Neutral Vac_Pd (site 1 of 3) in Mg1 Pd4 Sb3 Sr2 (P-4m2) (30-atom supercell) was studied in r2SCAN+SOC, where its density of states within about 0.4 eV of the Fermi level equals 0.421 states/eV per atom.
Neutral Cu_i in As1 Cu2 P1 Si2 Zr2 (P4mm) (32-atom supercell) was studied in DFT-r2SCAN, where its density of states within about 0.4 eV of the Fermi level equals 0.219 states/eV per atom.
Within HLE17, TaNb4Ti2C7 (R-3m) is found to have a density of states within about 0.4 eV of the Fermi level of 0.360 states/eV per atom.
AlB2-type NbB2 was studied in SCAN, where its density of states within about 0.4 eV of the Fermi level equals 0.313 states/eV per atom.
FeCo2Ga (Fm-3m) was studied in DFT-PBEsol, where its density of states within about 0.4 eV of the Fermi level equals 0.487 states/eV per atom, its spin polarisation near the Fermi level equals -7.98 % and its largest spin moment on one atom equals 2.756 μB.
Rh1 Si3 U2 (P6/mmm) was studied in HSE12, where its density of states within about 0.4 eV of the Fermi level equals 0.326 states/eV per atom, its spin polarisation near the Fermi level equals 14.17 % and its largest spin moment on one atom equals 2.186 μB.
Neutral Pt_Sc in Pt1 Sc1 Zn1 (Cmcm) (36-atom supercell) was studied in DFT-HSE06, where its density of states within about 0.4 eV of the Fermi level equals 0.395 states/eV per atom.
Neutral Al_Ag in Ag1 Al2 Ti1 (I-4m2) (36-atom supercell) was studied in DFT-HSE06, where its density of states within about 0.4 eV of the Fermi level equals 0.595 states/eV per atom.
Within DFT-HSE06, a neutral Ru-on-Fe antisite in Ta2RuFe3 (P63/mmc) (36-atom cell) is found to have a density of states within about 0.4 eV of the Fermi level of 0.579 states/eV per atom, a spin polarisation near the Fermi level of 17.74 %, a net spin moment of the cell of 50.57 μB and a largest spin moment on one atom of 3.160 μB.
Within DFT-r2SCAN, Ca1 Cu1 La1 Pd1 (Pm) is found to have a density of states within about 0.4 eV of the Fermi level of 0.645 states/eV per atom, a shear modulus (Hill average) of 19.34 GPa, a Young's modulus (Hill average) of 51.75 GPa, a Poisson's ratio (Hill average) of 0.338, a longitudinal speed of sound in a polycrystal of 3.654 km/s and a transverse speed of sound in a polycrystal of 1.809 km/s.
Within DFT-PBEsol, Y_La in Al1 Ge3 La2 Pt4 (P-4m2) (1 of 8 replaced) is found to have a density of states within about 0.4 eV of the Fermi level of 0.555 states/eV per atom.
Neutral Vac_H in perovskite LiNiH3 (40-atom supercell) was studied in r2SCAN+rVV10 (remark: doubtful), where its density of states within about 0.4 eV of the Fermi level equals 0.167 states/eV per atom.
Neutral Vac_Ta (16-fold site) in Cr9 Ta4 (R-3m) (52-atom supercell) was studied in DFT-r2SCAN, where its density of states within about 0.4 eV of the Fermi level equals 0.830 states/eV per atom.
Within DFT-HSE06, S_Te in Pd3 Te4 (Fd-3m) (3.12% S doping) is found to have a density of states within about 0.4 eV of the Fermi level of 0.425 states/eV per atom.
Ta_Y in Ir2 Si2 Y1 (Cmme) (1 of 6 replaced) was studied in DFT-PBEsol, where its density of states within about 0.4 eV of the Fermi level equals 0.448 states/eV per atom.
Au1 Ba1 Ge1 (P63/mmc) was studied in BLYP, where its density of states within about 0.4 eV of the Fermi level equals 0.739 states/eV per atom.